rutile cell of 16 TiO₂ formula units in which 1 Y and 1 Sb occupy Ti sites, most stable configuration found, cell and ions fully relaxed, Cm symmetry by r2SCAN+rVV10 (remark: not checked against measurements; the rutile cell can't hold a distortion that may lower it) -> relative contribution of O orbitals to the VB edge 0.98, normalised weight w_Ti at the conduction band edge 0.88, normalised weight w_O at the conduction band edge 0.07
uncovered (110) face of molybdenum, N atom (in C2H6N; bonded to 2 C, and to 2 Mo of the surface; one of 2 alike) of the adsorbed product of the step Ti(NMe2)3* → Ti(NMe2)2* + NMe2* (earlier: Ti(NMe2)4 dissociates at its bond to NMe2), at a coverage of 0.89/nm² by r2SCAN ΔSCF on r2SCAN+rVV10 geometries (remark: its lab check passed, but had no case like this; the product may have lower forms) -> N 1s core-level binding energy (CLBE, Fermi-level reference, aligned to one measured peak) 398.43 eV
amorphous Ga-Zn oxide (Ga:Zn = 2:1), O atom (bonded to 2 Ga and 1 Zn; 3.20 Å from the defect) at interstitial H (charge +1; as a hydroxyl; nearest metals Zn at 2.3 Å, Ga at 2.4 Å, Ga at 2.9 Å, Zn at 3.0 Å and Ga at 3.1 Å) by HSE06 on r2SCAN geometries (remark: such values missed their lab check; a learned potential made the glass; includes a lasting rearrangement of the glass) -> nuclear quadrupole coupling constant C_Q of ¹⁷O 5.47 MHz
mixed H/F-terminated Si(111) obtained by exchanging 5.2 H per nm² for F on the fully H-capped top Si atoms, one impact of a neutral 50 eV Ar atom, at the instant of maximum force on the projectile, normal incidence onto a 0 K slab, aimed 0.1 Å from the highest Si, flight line 0.10 Å from H (1.5 Å above the top) and 0.10 Å from Si (at the top) by RPBE on r2SCAN geometries (remark: not checked against measurements; one trajectory, not a mean) -> potential energy V (zero for the slab at rest with the projectile far away) 12.50 eV
wurtzite AlN [P6₃mc, hexagonal], Si-on-Al substitution next to an Y-on-Al substitution, charge 0, spin 1/2, about C1 symmetry, nucleus: N with 1 Si at 1.82 Å and 3 Al at 1.90 to 1.93 Å, 1.82 Å from the atom with the most spin by HSE06 -> p-projected spin magnetization within the atom's PAW sphere 0.020 electrons
transition state for HfI₄ + Si(OH)(CH₃)(OSiH₃)₂ → Hf(OSi(CH₃)(OSiH₃)₂)I3 + HI in the gas phase, singlet path; second reactant: a molecular model of a silanol beside a methyl; surface modeled: a low-k organosilicate by ωB97X-D3(BJ) (remark: another of the model's groups binds in the highest saddle, which may lie too low) -> internuclear distance R(Hf–O) of the additional bond between the two reactant fragments 2.31 Å, Mayer bond order of the extra hafnium–oxygen bond connecting the two reactant fragments 0.32, Hirshfeld charge of the first reactant fragment 0.03 e
Si dangling bond with three Si back-bonds in the near-interface region of Si(001) covered by HfSiO₄, 0.5 Å into the Si from interface 2, the lower (001) face of Si against HfSiO4, total charge 0, reaction: Si• + H2O → Si-OH + H by r²SCAN (remark: one path at one site in one model; the released atom ends up bonded, not free; an end point may not be fully relaxed; more than one step, with one saddle converged; the path dips below its end; not checked against measurements) -> activation energy for the reverse reaction, Ea,r 1.10 eV
second intermediate in the aqueous cleavage of the Ga-O bond of Ga(OH)2(H2O)-OSi(OH)3 (a cluster model of a silicate of Ga) by H2O2 (keeping its O-O bond), 3 further explicit waters, etchant at 1 mol/L, a path on which the metal first binds the new group; at this point: with the bond whole and a new group other than water on the metal by ωB97M-V/SMD//B3LYP-D4 -> Wiberg index of the scissile Ga–O bond to the leaving group 0.65, intrinsic atomic orbital partial charge on the central gallium atom 1.38 e, IAO charge q(O) of the leaving atom -1.01 e
protonolysis reaction Si(CH₃)₂(OCH₃)₂(g) + CH₃OH(g) → Si(CH₃)(OCH₃)₃(g) + CH₄(g) by ωB97M-V//ωB97X-D3(BJ) (remark: this method missed its lab check on activation energies) -> enthalpy of the singlet transition state relative to the separated reactants at 298 K 159.8 kJ mol⁻¹
initially bare amorphous HfO2, then modified (O replaced by 2 F: 5.0 per nm²), recoil ejection of HfF5 from the surface, kick along the outward normal to the group HfF5 as a whole with ligands that it shared with its neighbours, which has 1 Hf-F and 4 F-Hf bonds to the surface and whose Hf lies 1.87 Å below the highest atom, 1.19 nm² cell at 0 K, one trajectory after a recoil of 13.05 eV by r2SCAN molecular dynamics (remark: a learned potential made the glass) -> normal kinetic energy of HfF₅ at 17.03 fs 11.07 eV, normal kinetic energy of HfF₅ at 38.03 fs 8.35 eV, normal kinetic energy of HfF₅ at 59.03 fs 6.99 eV, normal kinetic energy of HfF₅ at 82.43 fs 6.26 eV, normal kinetic energy of HfF₅ at 106.57 fs 5.65 eV, normal kinetic energy of HfF₅ at 130.6 fs 5.22 eV
bare β-Si3N4(0001), O atom (bonded to H and C, and to Si of the surface; donating an H bond to O) of intact adsorbed hexafluoroacetylacetone (enol), coverage 0.67 per nm² by HSE06 ΔSCF on r2SCAN+rVV10 geometries (remark: its lab check passed, but had no case like this; the surface is metastable, as it has a lower form; at best metastable, as a reacted form is lower) -> binding energy Eb of the oxygen 1s level with respect to the vacuum level of the surface without adsorbates (calibrated to one measured line) 540.07 eV
InGaZnO₄, recoil event initiated on the oxygen sublattice, layered Ga/Zn-ordered phase, b < a < c, coordinated to 1 Ga + 3 In, 182 atoms, T = 0 K, direction [-1 0.49 -0.37] at 60° to the closest bond, passing 0.8 Å from the Zn atom 3.7 Å along the path, one run at 20.6 eV recoil by r2SCAN molecular dynamics (remark: may be off, as a trajectory didn't conserve energy well; may depend on the k-points and the cell's size) -> excess potential energy over the defect-free crystal at t = 314.73 fs 12.88 eV, excess potential energy over the defect-free crystal at t = 468.48 fs 10.86 eV, excess potential energy over the defect-free crystal at t = 700.97 fs 8.94 eV
RuSi [Pm3̄m, cubic], Cu diffusion via vacancies, replacing ruthenium, with a ruthenium-site vacancy as its partner by r²SCAN (remark: not checked against measurements) -> vacancy–solute binding energy, positive for attraction 0.10 eV
Al₈SbAs₇ [F4̄3m, cubic], Mg in an interstitial position, ordered alloy by r²SCAN -> Mg–As nearest-neighbour bond length for charge +2 2.52 Å
uncovered (111) face of iridium, band of the umbrella of CH3 bonded to Ir (one mode per cell) at the reacting site after the step Pt(MeCp)Me3 → Pt(MeCp)Me2* + Me*, 1.0 nm² surface cell by rev-vdW-DF2 (remark: not checked against measurements; other bonds also changed, which the equation doesn't show; the product may have lower forms) -> IR intensity per cell with the field normal to the surface 0.4 km/mol
α-AlF3(01-12) with one added AlF3 unit, reaction Al* + F* + CF3COOH(g) → Al(CF3COO)* + HF(g) at the added Al atom (originally bonded to 5 F), 1.92 nm² cell by RPBE//r2SCAN+rVV10 (remark: not checked against measurements; a state may be metastable) -> ΔE_rxn for the ligand-uptake step 0.32 eV
vacant N site near the boundary between HfO₂ and GaN(0001), 1.5 Å inside GaN from interface 1, HfO₂/GaN on the (0001) Ga face by HISS (remark: one site in one model; shallow levels aren't counted; the defect moves or rebonds away from this site; includes a wider rearrangement of the stack) -> preferred charge state in the p-type limit (Fermi level at the GaN VBM) 3 e, stable charge state for the Fermi level at the GaN conduction band minimum 1 e
wurtzite GaN [P63mc], S on N's site next to a vacancy of Ga, charge +1, spin 3/2, about C3v symmetry, nucleus: Ga with 4 N at 1.93 to 1.94 Å, 1.93 Å from the atom with the most spin, mean of 6 alike by HSE06 (remark: the ground state is unsure; the isotropic part lacks core polarization) -> smallest-magnitude principal value of the ⁶⁹Ga hyperfine tensor -34.3 MHz, ⁶⁹Ga A-tensor eigenvalue of intermediate magnitude -35.1 MHz, largest-magnitude principal value of the ⁶⁹Ga hyperfine tensor -35.5 MHz
Si₃H₈* dissociation to SiH₃SiHSiH₃* and H* on the Co/Si-terminated CoSi(100) surface at a preadsorbed CO coverage of 3.4 nm⁻², supercell area of 1.17 nm² by rev-vdW-DF2 (remark: this method missed its lab check on clean surfaces' barriers; an adsorbate has partly split; the barrier may be too low, as DFT didn't follow the whole path) -> Ea of the reverse step, with the products adsorbed apart as the reference 1.17 eV
bromellite (BeO), V(Be)-mediated Ti(Be) diffusion, path: the lowest for long-range travel within one plane, charge 0 by GGA-PBEsol (remark: a rival form or path lies close; not checked against measurements) -> activation volume for migration (positive when the barrier increases with pressure) 3.6 Å³, rate of change of the diffusion barrier with equibiaxial tensile strain in the (001) plane -221 meV/%, min. dE_m/dε over orientations (uniaxial stress ∥ [100], tensile ε > 0) -154 meV/%, max. dE_m/dε over orientations (uniaxial stress ∥ [100], tensile ε > 0) -3 meV/%
RhAl(110)/Pca2_1-ZrO₂(001)/RhAl(110) heterostructure under short-circuit boundary conditions, thickness 8 cation planes, CsCl-structured RhAl strained in plane to the ferroelectric, atomically sharp interfaces, monodomain, polarization with respect to the cubic fluorite phase by PBEsol with a finer k-mesh on r2SCAN+rVV10 geometries (remark: the same calculation in r2SCAN+rVV10 missed its lab check; includes any change in the interface's bonding) -> change in electron barrier height on polarisation reversal (pointing away from the electrode minus towards it) -0.44 eV
single W adatom at an A step (with a square microfacet) of Cu(111) by r2SCAN+rVV10 (remark: the adatom is metastable, as it's lower once it enters or rearranges the surface) -> energy at the lower step edge relative to the terrace -1.110 eV
Ge–O bond cleavage of the Ge(GeH₃)(OH)₂–OGeH₃ cluster (native GeOx model) by HF in water, 3 additional explicit H₂O, etchant at 1 mol L⁻¹, associative reaction path by ωB97M-V/SMD//B3LYP-D4 (remark: this method missed its lab check) -> Gibbs free energy of the product complex relative to the separated reactants at 25 °C 12.5 kJ mol⁻¹
Ge dangling bond with three Ge back-bonds in the near-interface region of Ge(001) covered by GeO₂, 1.5 Å into the Ge from interface 2, total charge 0, reaction: Ge-H → H in one of that atom's back bonds by r2SCAN + harmonic transition-state theory (remark: one path at one site in one model; only H's modes are counted, with one too many at the saddle; no tunnelling; not checked against measurements) -> deuterium kinetic isotope effect (kH/kD) on the forward rate constant at 125 °C 1.3, deuterium kinetic isotope effect (kH/kD) on the forward rate constant at 400 °C 1.1, KIE (kH/kD) of the reverse reaction at 125 °C 1.0, KIE (kH/kD) of the reverse reaction at 400 °C 1.0
O-for-N substitution at a threefold N bonded to two Si and one Ga, close to the interface between Si₃N₄ and the polar faces of Al₀.₂₅Ga₀.₇₅N, 1.3 Å inside a-Si₃N₄, from interface 1, the metal face (0001) of Al₀.₂₅Ga₀.₇₅N against Si₃N₄ by HSE06 (remark: one site in one model; not checked against measurements) -> passivation reaction energy (negative if exothermic) exchanging atoms with O₂ molecules and N₂ molecules at a Fermi level at mid-gap of Al₀.₂₅Ga₀.₇₅N -3.32 eV
a single Pd adatom on bare wurtzite ZnO(10-10) by transition-state theory on r2SCAN+rVV10 (remark: this method missed its lab check on barriers) -> site-to-site jump frequency per path along the easiest direction at 25 °C 8.9e+06 s⁻¹, site-to-site jump frequency per path along the easiest direction at 100 °C 1e+08 s⁻¹, site-to-site jump frequency per path along the easiest direction at 250 °C 1.6e+09 s⁻¹, site-to-site jump frequency per path along the easiest direction at 400 °C 7.6e+09 s⁻¹
bare alpha-Al₂O₃ (0001), surface Al atom (bonded to 3 O, and to O of the adsorbate; 0.3 Å above the adsorbate-free surface's top heavy atom) beside intact adsorbed COS, at a coverage of 0.73/nm² by PBEsol ΔSCF on r2SCAN+rVV10 geometries (remark: its lab check passed, but had no case like this; its calibration, in a metal, may not carry over) -> binding energy Eb of the aluminum 2p3/2 level with respect to the vacuum level of the surface without adsorbates (calibrated to one measured line) 78.78 eV
RuO₂ [P4₂/mnm, tetragonal], S in an interstitial position, at 1 bar S₂, assuming no compound formation by RPBE on rescaled r2SCAN geometries (remark: not checked against measurements; run without spin, though r2SCAN would give the crystal moments) -> log10 of the equilibrium concentration of dissolved S in atoms per host atom at 100 °C -49.4, log10 of the equilibrium concentration of dissolved S in atoms per host atom at 400 °C -29.9, log10 of the equilibrium concentration of dissolved S in atoms per host atom at 800 °C -20.8
amorphous In-Ga-Zn oxide (In:Ga:Zn = 2:3:1), O atom (bonded to 2 Ga and 1 Zn; to 1 In, 2 Ga and 1 Zn without the defect; 2.80 Å from the defect) at interstitial H (charge +1; as a hydroxyl; nearest metals Ga at 2.5 Å, Ga at 2.6 Å, Ga at 2.6 Å, Zn at 2.7 Å and In at 2.8 Å) by LAK on r2SCAN geometries (remark: such values missed their lab check; a learned potential made the glass; the sign means little, as η is near 1) -> nuclear quadrupole coupling constant C_Q of ¹⁷O -3.61 MHz
dissociation of adsorbed CNH₂ into adsorbed NH₂ and adsorbed carbon on the Mo/Si-terminated tetragonal MoSi₂(110) surface by RPBE//rev-vdW-DF2 -> forward activation barrier from the adsorbed reactant 1.25 eV
Si–Si oxidation by ClO⁻(aq) in silicon modeled as the SiH₂(OH)-SiH₃ cluster, concerted oxidation with 3 additional explicit waters, etchant concentration 1 mol L⁻¹ by ωB97M-V/SMD//B3LYP-D4 (remark: this method missed its lab check; only the oxidant's O transfer was searched, and its Cl transfer may be much faster) -> largest free energy barrier at 25 °C measured from the reactants or any preceding minimum 36.9 kJ mol⁻¹, log10 of the per-bond transition state theory rate in s⁻¹ at 25 °C in 1 M etchant 6.3, log10 k_Eyring (second order, per bond, k in L mol⁻¹ s⁻¹, dilute limit, 25 °C) 6.3
amorphous In-Ga-O with In:Ga = 1:1, O atom (neighbours Ga at 1.83 Å (which has 4 O), Ga at 1.86 Å (3 O), Ga at 2.07 Å (5 O); 3.28 Å from the defect) at an O vacancy holding one H (charge 0; as H on metal; the missing O was bonded to 2 In and 1 Ga; nearest metals Ga at 2.0 Å, In at 2.0 Å, In at 2.1 Å, In at 3.7 Å and Ga at 3.7 Å) by HSE06 on r2SCAN geometries (remark: a learned potential made the glass; it may ionize in a larger cell; this form is never the stable one in HSE06) -> s-orbital spin population in the atom's PAW sphere 0.012 electrons, p-projected spin density integrated over the atomic PAW sphere 0.053 electrons